r²SCAN molecular dynamics run on (0001) face of graphite, one impact of a neutral 14 eV Ar atom, polar angle of incidence 60°, impact parameters of 1.38 Å and 1.31 Å with respect to two first-layer C atoms, surface temperature 0 K, depth counted downward from the top host atom (remark: one trajectory, not a mean) finished: shortest projectile–atom distance in the 1.3 fs snapshot = 3.49 Å, shortest projectile–atom distance in the 9.2 fs snapshot = 3.20 Å, shortest projectile–atom distance in the 17.1 fs snapshot = 2.83 Å, shortest projectile–atom distance in the 25.1 fs snapshot = 2.48 Å, shortest projectile–atom distance in the 33.4 fs snapshot = 2.35 Å, shortest projectile–atom distance in the 42.1 fs snapshot = 2.18 Å
r²SCAN molecular dynamics run on rearranged form of amorphous SiO2 with F, one impact of a neutral 15 eV Ar atom, incident along the normal, aimed at a point 0.1 Å from the middle of the widest gap between the top atoms, on a line that passes 1.84 Å from F 0.5 Å below the top and 1.56 Å from O 1.2 Å below the top, slab at 0 K, depths below the host's highest atom, negative above it (remark: one trajectory, not a mean; a learned potential made the glass) finished: shortest projectile–atom distance in the 522.5 fs snapshot = 3.33 Å
r²SCAN molecular dynamics run on Br-terminated Si(100)-(2×1) (one Br per dimer atom), one impact of a neutral 5 eV H atom, incident along the normal, aimed at a point 0.1 Å from the highest Si atom, on a line that passes 0.77 Å from Br 2.1 Å above the top and 0.10 Å from Si at the top, slab at 0 K, depths below the host's highest atom, negative above it (remark: one trajectory, not a mean) finished: shortest projectile–atom distance in the 0.3 fs snapshot = 3.16 Å, shortest projectile–atom distance in the 2.3 fs snapshot = 2.56 Å, shortest projectile–atom distance in the 4.4 fs snapshot = 1.97 Å, shortest projectile–atom distance in the 6.4 fs snapshot = 1.41 Å, shortest projectile–atom distance in the 8.9 fs snapshot = 1.16 Å, shortest projectile–atom distance in the 11.1 fs snapshot = 1.64 Å
r²SCAN molecular dynamics run on clean monoclinic HfO2(-111) surface, one impact of a neutral 75 eV Ar atom, incident along the normal, aimed at a point 0.1 Å from the highest Hf atom, on a line that passes 1.69 Å from O at the top and 0.10 Å from Hf 0.9 Å below the top, slab at 0 K, depths below the host's highest atom, negative above it (remark: the pseudopotentials make the closest collision's repulsion too high; one trajectory, not a mean) finished: shortest projectile–atom distance in the 20.8 fs snapshot = 1.33 Å, shortest projectile–atom distance in the 27.3 fs snapshot = 2.35 Å, shortest projectile–atom distance in the 32.6 fs snapshot = 2.76 Å, shortest projectile–atom distance in the 37.8 fs snapshot = 3.16 Å, shortest projectile–atom distance in the 43 fs snapshot = 3.60 Å
r²SCAN molecular dynamics run on uncovered Pt(111) substrate, one impact of a neutral 6.8 eV Xe atom, polar angle of incidence 30°, impact parameters of 1.73 Å and 1.21 Å with respect to two first-layer Pt atoms, surface temperature 0 K, depth counted downward from the top host atom (remark: one trajectory, not a mean) finished: shortest projectile–atom distance in the 1.3 fs snapshot = 4.47 Å, shortest projectile–atom distance in the 24 fs snapshot = 3.91 Å, shortest projectile–atom distance in the 44.4 fs snapshot = 3.46 Å, shortest projectile–atom distance in the 65 fs snapshot = 2.95 Å, shortest projectile–atom distance in the 86.6 fs snapshot = 2.48 Å, shortest projectile–atom distance in the 113.4 fs snapshot = 2.22 Å
r²SCAN molecular dynamics run on single MoS2 sheet, one impact of a neutral 25 eV He atom, target at 0 K, bombarded at normal incidence, line of incidence 1.44 and 1.89 Å from two S atoms in the top surface plane, depth zero at the highest host atom, negative on the vacuum side (remark: one trajectory, not a mean) finished: shortest projectile–atom distance in the 0.4 fs snapshot = 2.94 Å, shortest projectile–atom distance in the 2.3 fs snapshot = 2.40 Å, shortest projectile–atom distance in the 4.1 fs snapshot = 1.92 Å, shortest projectile–atom distance in the 6.1 fs snapshot = 1.59 Å, shortest projectile–atom distance in the 7.3 fs snapshot = 1.52 Å, shortest projectile–atom distance in the 8.2 fs snapshot = 1.54 Å
r²SCAN molecular dynamics run on bare W(100), one impact of a neutral 25 eV He atom, incident along the normal, on a line that passes 1.46 Å from W at the top and 1.59 Å from W at the top, slab at 0 K, depths below the host's highest atom, negative above it (remark: one trajectory, not a mean) finished: shortest projectile–atom distance in the 0.4 fs snapshot = 3.49 Å, shortest projectile–atom distance in the 2.3 fs snapshot = 2.91 Å, shortest projectile–atom distance in the 4.1 fs snapshot = 2.37 Å, shortest projectile–atom distance in the 6.1 fs snapshot = 1.91 Å, shortest projectile–atom distance in the 8 fs snapshot = 1.57 Å, shortest projectile–atom distance in the 10.2 fs snapshot = 1.50 Å
r²SCAN molecular dynamics run on uncovered Cu(111) substrate, one impact of a neutral 5 eV H atom, target at 0 K, bombarded at normal incidence, line of incidence 0.71 and 1.90 Å from two Cu atoms in the top surface plane, depth zero at the highest host atom, negative on the vacuum side (remark: one trajectory, not a mean; leaves out the loss to the electrons, which may be larger) finished: shortest projectile–atom distance in the 9.8 fs snapshot = 1.29 Å, shortest projectile–atom distance in the 11.7 fs snapshot = 1.29 Å, shortest projectile–atom distance in the 13.5 fs snapshot = 1.43 Å, shortest projectile–atom distance in the 15.9 fs snapshot = 1.04 Å, shortest projectile–atom distance in the 17.9 fs snapshot = 1.53 Å, shortest projectile–atom distance in the 19.6 fs snapshot = 2.12 Å